DFT results

* Zn3MgSeTe3 (space group R3m): PBEsol bulk modulus 50 GPa
* Ni4PtFe (space group C2/m): PBEsol lattice constant a 7.954 Å, lattice constant b 3.561 Å, lattice constant c 5.086 Å, density 11.81 g/cm³, mean distance to the nearest neighbour 2.479 Å, β of the conventional cell 108.6 °
* Ni2Ir3 (space group I4/mmm), using the Ir3Rh2 cell parameters: r²SCAN mean distance to the nearest neighbour 2.691 Å, mean distance from the Ni site to its 12 nearest neighbours 2.708 Å
* NaTaF6 (space group R-3m): HSE06 calculated smallest direct gap 8.411 eV, median energy of the optical transitions 14.10 eV
* Zn3CoLa (space group Pm-3m), P = 10 GPa: SCAN density of states within about 0.2 eV of the Fermi level 0.574 states/eV per atom, largest spin moment on one atom 0.781 μB
* Sn4Se5Te3 (space group P3m1): r²SCAN (remark: doubtful: it includes the strain energy of another functional's geometry) formation energy -0.08 eV/atom
* Ni4IrW (space group F-43m), biaxial ε∥ = -1%, (001) plane: r²SCAN density 14.68 g/cm³, mean distance to the nearest neighbour 2.421 Å, shortest distance from Ni to its first shell of neighbours 2.288 Å, longest distance from Ni to its first shell of neighbours 2.312 Å, strain normal to the (001) plane 0.886 %
* Mg3Nb2O8 (space group C2/m), -2% uniaxial strain along [100]: r²SCAN volume 11.7 Å³/atom
* Al3Cu3Ir2 (space group P3m1), biaxial ε∥ = +1.5%, (0001) plane: PBEsol volume 14.4 Å³/atom
* Al3Ga2InAs6 (space group R3): GFN1-xTB (tight binding) elastic constant C44 18.78 GPa, Poisson's ratio (Hill average) 0.327, Vickers hardness (empirical estimate) 3.639 GPa, longitudinal speed of sound in a polycrystal 4.445 km/s, transverse speed of sound in a polycrystal 2.255 km/s, elastic Debye temperature 264.9 K
* simple cubic Bi (space group Pm-3m): WC density of states within about 0.2 eV of the Fermi level 0.552 states/eV per atom, mean Fermi velocity 16.87 10⁵ m/s
* Ni3Ir2CoSi6 (space group P4mm): MACE-MPA-0 (machine-learned potential) lowest optical phonon at the zone centre (negative if imaginary) 62.31 cm⁻¹